DFT results

Task: estimate the DFT-r2SCAN result for LuHfBO5 (space group C2/c).
Answer: energy of formation -3.3 eV per atom

Task: estimate the r²SCAN+D4 result for Bi2PtO2S2 (space group Cmcm).
Answer: energy of formation -0.8 eV per atom

Q: What does r²SCAN+U give for Sr2NiRuO6 (space group I4/m)?
A: The energy of formation is -2.1 eV per atom.

Task: estimate the DFT-r2SCAN result for Ra4SrUO8 (space group P-1).
Answer: energy of formation -3.1 eV per atom

Q: What does DFT-r2SCAN give for NaZn4TlSb4 (sodium zinc thallium antimonide) (space group I4)?
A: The energy of formation is -0.1 eV per atom.

Q: What does r²SCAN+U give for RbCuFeF7 (space group C2)?
A: The energy of formation is -2.4 eV per atom.

Task: estimate the DFT-r2SCAN result for NaHoO2 (sodium holmium oxide) (space group R-3m).
Answer: energy of formation -3.1 eV per atom

Task: estimate the DFT-r2SCAN result for KFeF3 (potassium iron fluoride) (space group C2/m).
Answer: energy of formation -2.6 eV per atom

Q: What does DFT-r2SCAN give for Zn3(SO4)2(TeO3) (space group P1)?
A: The energy of formation is -1.5 eV per atom.

Q: What does rev-vdW-DF2 give for SbSI (space group R-3m)?
A: The energy of formation is -0.3 eV per atom.
In experiments on SbSI (phase not stated), the formation enthalpy is -25.4 kcal/mol (vapour pressure measurement).

Task: estimate the DFT-PBE result for PrRuSi (praseodymium ruthenium silicide) (space group P4/nmm).
Answer: energy of formation -0.7 eV per atom

Task: estimate the r²SCAN+U+rVV10 result for CrThO4 (chromium thorium oxide) (space group I41/amd).
Answer: energy of formation -3.1 eV per atom

Task: estimate the r²SCAN+rVV10 result for SrBi2O4Cl (space group P4/mmm).
Answer: energy of formation -1.7 eV per atom

Q: What does r²SCAN+rVV10 give for pyrite-type RuTe2?
A: The energy of formation is -0.4 eV per atom.
As measured, it has a formation enthalpy of -179 kJ/mol (pyrite type, 298 K).

Task: estimate the DFT-PBE result for Cr2Ni3Ga2B2 (space group Cmmm).
Answer: energy of formation -0.4 eV per atom

Q: What does r²SCANh give for Rb2TiTeO6 (space group R3)?
A: The energy of formation is -2.1 eV per atom.

Q: What does DFT-r2SCAN give for Na2Mn(SO4)F2 (space group C2/c)?
A: The energy of formation is -2.2 eV per atom.

Task: estimate the r²SCAN+rVV10 result for CsLiWS4 (cesium lithium tungsten sulfide) (space group I-4).
Answer: energy of formation -1.1 eV per atom

Q: What does DFT-r2SCAN give for SrCrSb (strontium chromium antimonide) (space group Pnma)?
A: The energy of formation is -0.7 eV per atom.

Q: What does r²SCAN+rVV10 give for full-Heusler Cu2MnSn?
A: The energy of formation is 0.0 eV per atom.

Task: estimate the DFT-r2SCAN result for Cs2CdGeI6 (space group Pm).
Answer: energy of formation -1.0 eV per atom

Task: estimate the DFT-r2SCAN result for K2RuO4 (potassium ruthenium oxide) (space group C2/m).
Answer: energy of formation -1.5 eV per atom

Q: What does DFT-PBE give for RbLiEu2F6 (rubidium lithium europium fluoride) (space group P4/nmm)?
A: The energy of formation is -3.4 eV per atom.

Task: estimate the DFT-r2SCAN result for Sc4Ru7As6 (space group Im-3m).
Answer: energy of formation -0.9 eV per atom

Task: estimate the DFT-r2SCAN result for LaAsS (space group P4/nmm).
Answer: energy of formation -1.9 eV per atom

Q: What does rev-vdW-DF2 give for LiBrO4 (space group Cmcm)?
A: The energy of formation is -0.4 eV per atom.

Q: What does DFT-PBE give for half-Heusler URhSb?
A: The energy of formation is -0.5 eV per atom.

Q: What does DFT-r2SCAN give for antiperovskite MgNi3C?
A: The energy of formation is -0.1 eV per atom.

Task: estimate the DFT-r2SCAN result for CaZrIr4Si4 (calcium zirconium iridium silicide) (space group P4/mmm).
Answer: energy of formation -1.0 eV per atom

Q: What does DFT-r2SCAN give for MgAu2O4 (magnesium gold oxide) (space group I41/amd)?
A: The energy of formation is -0.9 eV per atom.

Task: estimate the r²SCAN+rVV10 result for Cs2InSnBr6 (cesium indium tin bromide) (space group P4/mmm).
Answer: energy of formation -1.4 eV per atom

Task: estimate the LAK result for RbBeP (rubidium beryllium phosphide) (space group P63/mmc).
Answer: energy of formation -0.5 eV per atom